Simulation summary

| Formula | Case | Method | Remark | Migration barrier at a hydrostatic volumetric strain of -1.5% [eV] | Migration barrier at a hydrostatic volumetric strain of +1.5% [eV] | Migration energy at -2% biaxial strain in the (110) plane for the most favorable orientation [eV] | Migration energy at +2% biaxial strain in the (110) plane for the most favorable orientation [eV] | Lowest migration barrier over all orientations with uniaxial stress along [100] giving -1% strain [eV] | Lowest migration barrier over all orientations with uniaxial stress along [100] giving +1% strain [eV] |
|---|---|---|---|---|---|---|---|---|---|
| body-centered cubic niobium | v_Nb-mediated Cr_Nb diffusion, path: the lowest for long-range travel | PBEsol | this method makes the host too soft in shear; an unconfirmed saddle; this method missed its lab check | 1.324 | 1.225 | 1.237 | 1.217 | 1.281 | 1.266 |